| Compound | Symmetry | System | Method | Remark | Result | lab value |
|---|---|---|---|---|---|---|
| Nb6MnIn | #200 | - | HSE06 | - | energy of formation 0.22 eV per atom | - |
| FeCuBi2O6 | #146 | - | PET-OMat-S (machine-learned potential) | not the ground state | volume 12.5 Å³ per atom | - |
| Pt7Pb | #225 | (110) in-plane biaxial strain of +1% | r2SCAN | - | density 19.95 g/cm³; mean distance to the nearest neighbour 2.808 Å; shortest distance from Pt to its first shell of neighbours 2.808 Å; longest distance from Pt to its first shell of neighbours 2.871 Å; strain normal to the (110) plane -1.227 % | - |
| Fe3AlN4 | #160 | - | MACE-MPA-0 (machine-learned potential) | - | bulk modulus 116 GPa | - |
| orthorhombic MnCoSi | - | (001) in-plane biaxial strain of +1% | AM05+SOC | - | net moment 1.11 μB per atom | - |
| BaSb4O6 | #123 | cell parameters taken from BaV4O6 | PBEsol | - | bulk modulus 475 GPa | - |
| Pt5PbP | #123 | (110) in-plane biaxial strain of -1.2% | HSE06 | - | volume 16.0 Å³ per atom | - |
| K2FeO2F4 | C2/m | - | PBEsol | doubtful: two programs disagree under PBEsol | hole mass (harmonic mean over directions) 6.280 m_e | - |
| HoInSe2 | #166 | - | r2SCAN | - | density of states within about 0.2 eV of the Fermi level 0.617 states/eV per atom; mean Fermi velocity 0.567 10⁵ m/s; spin polarisation near the Fermi level -94.72 %; largest spin moment on one atom 3.815 μB | - |
| RbCuMgS2 | #67 | - | TM | - | energy of formation -1.05 eV per atom | - |
| NiAs-type vanadium(II) sulfide | - | P = 2.5 GPa | PBEsol | - | density of states within about 0.2 eV of the Fermi level 0.697 states/eV per atom; mean Fermi velocity 3.856 10⁵ m/s | - |
| Zn4S3Te | R3m | - | WC | - | volume 21.2 Å³ per atom | - |
| CoCu2In4 | R-3m | - | PBEsol | - | density of states within about 0.2 eV of the Fermi level 0.544 states/eV per atom; spin polarisation near the Fermi level -28.66 %; largest spin moment on one atom 0.841 μB | - |
| Zr2CoPd3Ge3 | Amm2 | - | SevenNet-l3i5 (machine-learned potential) | doubtful: it relaxed to a cell whose proportions differ from the given one's by over 8% | lowest optical phonon at the zone centre (negative if imaginary) 60.39 cm⁻¹ | - |
| CoPt6Ni5 | #71 | - | PBEsol+DMFT | - | largest lasting moment of a d shell in the paramagnet 1.510 μB; largest instantaneous moment of a d shell 1.886 μB; mass enhancement of the quasiparticles 1.970 | - |
| CmO2 | #225 | (111) in-plane biaxial strain of -0.5% | PBEsol | - | largest spin moment on one atom 6.038 μB; energy relative to the unstrained cell 0.487 meV/atom; mean in-plane stress, positive in tension -1.062 GPa | - |
| stannite Cu2ZnGeTe4 | - | - | vdW-DF-cx | - | volume 27.3 Å³ per atom | - |
| BeCdGeO4 | #82 | - | HSE06 | - | lattice constant a 4.809 Å; lattice constant c 7.339 Å; density 5.050 g/cm³; mean distance to the nearest neighbour 1.729 Å | - |
| Sn5ZnSe3Te3 | #156 | - | r2SCAN | - | density of states within about 0.4 eV of the Fermi level 0.127 states/eV per atom | - |
| Ba2Cu2BiAs | #187 | P = 1.5 GPa | BLYP | - | density of states within about 0.4 eV of the Fermi level 0.182 states/eV per atom | - |
| Hf2Ge | #140 | +3% axial strain in the [110] direction | r2SCAN | doubtful | energy relative to the unstrained cell 11.29 meV/atom | - |
| Mn3Fe3PdNi | #67 | - | PBEsol | - | net moment 2.03 μB per atom | - |
| Mg3ZnHg2S4Se2 | #1 | - | evGW0@r2SCAN | - | calculated smallest direct gap 2.926 eV | - |
| zircon-type ZrSiO4 | - | (110) in-plane biaxial strain of +1% | HLE17 | - | calculated band gap 4.88 eV | unstrained ZrSiO4 (body-centred tetragonal, I41/amd): band gap = 6.5 eV (approximate) |
| Ti8MnWCo2 | C2/m | +1.5% shear strain between [100] and [010] | HISS+SOC | - | density of states within about 0.4 eV of the Fermi level 0.769 states/eV per atom | - |
| CaIrO3-type gallia | #63 | - | PBEsol | - | energy relative to the C2/m structure 254.8 meV/atom | - |
| Pd4Cu3Sn2 | #12 | (100) in-plane biaxial strain of +2% | HISS | - | calculated band gap 0.00 eV | - |
| YGeTaO6 | P312 | -2% biaxial strain in the (0001) plane | SevenNet-l3i5 (machine-learned potential) | - | volume 12.3 Å³ per atom | - |
| Sn6Pb2O | P-3m1 | - | r2SCAN | doubtful: it includes the strain energy of another functional's geometry | energy of formation 0.02 eV per atom | - |
| ScGaF6 | R-3 | - | SevenNet-l3i5 (machine-learned potential) | - | energy of formation -3.34 eV per atom | - |
| Ir3CuZn4 | Fmmm | - | WC | - | calculated band gap 0.00 eV | - |
| Pt7Ni | #225 | spin polarization neglected | r2SCAN | - | density of states within about 0.4 eV of the Fermi level 1.595 states/eV per atom | - |